Calculated properties

compound	space group	system	method	remark	shortest C-B distance [Å]	distance of C from the nearest ideal B site (a vacated one) [Å]
tantalum diboride	P6/mmm	C interstitial (Cᵢ), most stable site, C next to 2 B, host B displaced off the lattice sites	r²SCAN	the real crystal is probably full of vacancies, unlike this ideal one	1.42	0.89